| crystal | space group | case | functional | remark | highest Γ-point phonon frequency [cm^-1] |
|---|---|---|---|---|---|
| IrRhPt10 | C2/m | - | PET-MAD-S 1.6 (machine-learned potential) | without LO-TO splitting | 195 |
| BaCaSbF | P4/nmm | - | r²SCAN | without LO-TO splitting | 237 |
| CdHgSeTe | R3m | +1% biaxial strain in the (0001) plane | Stillinger-Weber (force field) | without LO-TO splitting | 236 |
| InGaAl4P2As4 | Cm | +3% biaxial (100) strain at constant perpendicular cell length | GGA-PBEsol | without LO-TO splitting | 391 |
| ordered Sn0.375Ge0.25Si0.375 | P3m1 | - | GFN1-xTB (tight binding) | without LO-TO splitting | 365 |
| NiPdSn | I4/mmm | - | GGA-PBEsol | without LO-TO splitting | 225 |
| CaAu2Ge2 | I4/mmm | - | PBEsol+D3(BJ) | without LO-TO splitting | 275 |
| Mg3WAs3 | Cmcm | - | PET-MAD-S 1.6 (machine-learned potential) | without LO-TO splitting | 323 |